Computed values

When chlorine at the Σ7 twist grain boundary on the (0001) plane of hcp ruthenium (Ru-site substitution, solute areal density 0.75 nm⁻²) is calculated with PBEsol + Landauer transport (remark: the same calculation in r2SCAN missed its lab check on pure metals' clean boundaries; may not be converged), the change in specific resistance relative to the clean grain boundary is -0.022 fΩ m², the specific resistance is 0.603 fΩ m², the mean electron reflectance is 50.3 % and the Landauer conductance per unit cross-sectional area is 0.8336 ×10¹⁵ S/m². When the recoil ejection of AlF3 from the surface of fluorinated α-Al2O3(1-102), with 8.2 terminal F and 8.2 bridging F per nm² (kick along the outward normal to the group AlF3 as a whole with ligands that it shared with its neighbours, which has 3 Al-O and 4 F-Al bonds to the surface and whose Al lies 1.57 Å below the highest atom, 1.22 nm² cell at 0 K, one trajectory after a recoil of 9.952 eV) is calculated with r2SCAN molecular dynamics (remark: may be off, as the trajectory didn't conserve energy well), the maximum substrate atom displacement at the moment of AlF$_3$ escape is 1.47 Å. We ran RPBE on r2SCAN geometries on Ta in solid solution in N$_3$Nb$_4$ (space group No. 139) (chemical-potential range limited by precipitation of the pure elements or by vacancies forming spontaneously, without other compounds as competing phases) (remark: not checked against measurements) and found that its Nb-rich equilibrium activation enthalpy of interstitial diffusion, with its most stable site as the zero of energy is 8.45 eV and its N-rich equilibrium activation enthalpy of interstitial diffusion, with its most stable site as the zero of energy is 9.82 eV. When the reaction Ni(tmeda)Cl* + Al(CH3)2Cl2* → Ni(tmeda)(CH3)Cl* + Al(CH3)Cl2* on Al-terminated Ni2Al3(10-11) (tmeda: tetramethylethylenediamine) is calculated with optB88-vdW//rev-vdW-DF2 (remark: this method puts whole depositions too far uphill; a bond is so stretched that an adsorbate may be little more than its pieces), the reaction energy with each species adsorbed separately is 0.07 eV. We ran r2SCAN+rVV10 on a surface O atom (bonded to H and 3 La; donating an H bond to O; 0.8 Å below the adsorbate-free surface's top heavy atom) beside reacted HCOOH (split into CHO2 (on La) and H (on O)) on hexagonal La$_2$O$_3$(0001) hydroxylated to 10.0 OH groups/nm² (adsorbed at an areal density of 0.83/nm²) (remark: one of several forms of this termination; the surface is metastable, as it has a lower form; other products may be lower) and found that its oxygen–hydrogen bond length is 1.00 Å, its distance from O to its nearest bonded La neighbour is 2.41 Å, its maximum O–La bond length is 2.51 Å and its H···A contact length of the donated hydrogen bond (A = O) is 1.67 Å. When the reaction SiH2I2* → SiHI2* + H* on Co/Si-terminated CoSi(100) precovered with 13.7 Si per nm² (1.17 nm² cell) is calculated with RPBE//rev-vdW-DF2 (remark: it binds differently on the clean surface; the clean surface's value is doubtful), the transition-state energy relative to that on the clean surface, both referenced to the gas phase is 1.32 eV. When Nb (space group Im-3m) (in shear on (110) along [1-10], other stresses relaxed) is calculated with RPBE (remark: past the first instability in r2SCAN), the shear stress (true) at 24.5% applied shear strain is 8.16 GPa. When a Ru atom (bonded to 6 C, and to 4 Rh of the surface) of intact adsorbed RuCp2 on clean (111) surface of rhodium (adsorbed at an areal density of 1.01/nm²) is calculated with r2SCAN ΔSCF on r2SCAN+rVV10 geometries (remark: not checked against measurements; partly dissociated, with a bond stretched by over 18%; at best metastable, as a reacted form is lower; less sure for a transition metal in a compound), the core-level Ru 3d5/2 binding-energy shift (relative to Ru bonded to 10 C in gaseous RuCp2, after adding the adsorbate-free surface's work function) is -0.88 eV, the initial-state part of the Ru 3d5/2 shift (relative to Ru bonded to 10 C in gaseous RuCp2, after adding the adsorbate-free surface's work function) is 2.34 eV and the final-state (screening) part of the Ru 3d5/2 shift (relative to Ru bonded to 10 C in gaseous RuCp2, after adding the adsorbate-free surface's work function) is -3.22 eV. When Zr on Zn's site in MgZn7Se8 (space group F-43m) (an ordered alloy, on the 4b site with 4 Se neighbours at a mean 2.47 Å, in the growth that favours it most, with chemical potentials relative to the elements of -1.49 eV for Zr and -0.04 eV for Zn) is calculated with r2SCAN with HSE06 band edges (remark: not checked against measurements), the formation energy at the VBM for charge state +2 is -1.20 eV, the formation energy at the VBM for charge state +1 is 0.23 eV, the formation energy at the VBM for charge state 0 is 2.43 eV and the formation energy with the Fermi level at midgap is 1.29 eV. When the net deposition reaction 5 Ti(CH$_3$CH(CH$_3$)O)4(gas) + 3 SiH$_3$N(CH$_3$)$_2$(gas) = Ti$_5$Si$_3$(solid) + 20 CH$_3$C(CH$_3$)O(gas) + 3 CH$_3$NCH$_2$(gas) + 16 H$_2$(gas) is calculated with rev-vdW-DF2 (remark: this method missed its lab check, putting depositions too far uphill), the reaction energy without zero-point or thermal corrections is 33.78 eV, the free energy of reaction, ΔG$_r$, at 200 °C and a partial pressure of 1 bar for each gas is 7.39 eV, the free energy of reaction, ΔG$_r$, at 300 °C and a partial pressure of 1 bar for each gas is 2.77 eV and the free energy of reaction, ΔG$_r$, at 400 °C and a partial pressure of 1 bar for each gas is -1.86 eV. We ran binary-encounter-Bethe (BEB) theory on Hartree-Fock orbitals with an ωB97M-V threshold on gaseous SnCl2(NCMe) (name: (acetonitrile)dichlorotin) (remark: this method missed its lab check) and found that its maximum total electron ionization cross section σ$_{max}$ is 15.9 Å². We ran HISS on a near-interface O vacancy complexed with 2 H atoms at o-Hf$_{0.5}$Zr$_{0.5}$O$_2$(100)/a-SiO$_2$ (in orthorhombic Hf$_{0.5}$Zr$_{0.5}$O$_2$, 1.8 Å from interface 1) (remark: one site in one model; the same calculation in HSE06 missed its lab check) and found that its ε(0/-1) above the valence band of orthorhombic-phase Hf$_{0.5}$Zr$_{0.5}$O$_2$ is 5.77 eV, its ε(0/-2) above the valence band of orthorhombic-phase Hf$_{0.5}$Zr$_{0.5}$O$_2$ is 5.89 eV and its ε(-1/-2) above the valence band of orthorhombic-phase Hf$_{0.5}$Zr$_{0.5}$O$_2$ is 6.01 eV. When interstitial O near the interface of amorphous HfO2 on amorphous In3GaZn2O8 (4.3 Å into the amorphous In3GaZn2O8 from interface 2, bonded to 1 In + 2 O at charge +2, bonded to 3 In + 1 Zn at charge -2) is calculated with DFT-HSE06 (remark: one site in one model; its depth differs with its charge), the net magnetic moment (spin only) in charge state +1 is 1 μ_B, the nearest-neighbour distance of the O atom (O–O), q = +1 is 1.311 Å, the IAO charge on the oxygen atom (q = +1) is -0.20 e and the largest atomic Hirshfeld spin population, on O, charge state +1 is 0.52 μ_B. We ran r2SCAN on HSE06 geometries on substitutional Sc on the Hf site next to substitutional Ta on the Hf site (ScHf–TaHf) in ordered Hf$_{0.5}$Zr$_{0.5}$O$_2$ (space group No. 7) (polar orthorhombic phase, Hf and Zr in alternate (001) planes, charge +1, spin 1/2, about C1 symmetry, nucleus: O with 2 Hf at 2.04 to 2.22 Å and 1 Zr at 2.15 Å, 2.56 Å from the atom with the most spin) (remark: in a test radical the isotropic part was over 25% off the all-electron value) and found that its Fermi contact hyperfine coupling a$_{iso}$ of ¹⁷O is -22.3 MHz and its ¹⁷O dipolar hyperfine coupling T (A∥ = a$_{iso}$ + 2T) is -21.0 MHz. When InP (F-43m) with Zr on 3.12% of the In sites (6.1×10²⁰ cm⁻³) (periodic array of neutral dopants, at the undoped r2SCAN+rVV10 lattice, site symmetry -42m, no spin-orbit coupling) is calculated with LAK on r2SCAN geometries (remark: not checked against measurements), the theoretical undoped band-gap energy E$_{g0}$ is 1.599 eV. When substitutional Mg on the Si site next to Si on the N site (MgSi–SiN) in β-trisilicon tetranitride (space group No. 176) (net charge 0, electron spin 1/2, host N site with 3 bonds to Si averaging 1.73 Å, symmetry close to Cs) is calculated with DFT-HSE06, the total spin population on the Mg atoms is 0.13 electrons, the total spin population on the N atoms is 0.28 electrons and the total spin population on the Si atoms is 0.59 electrons.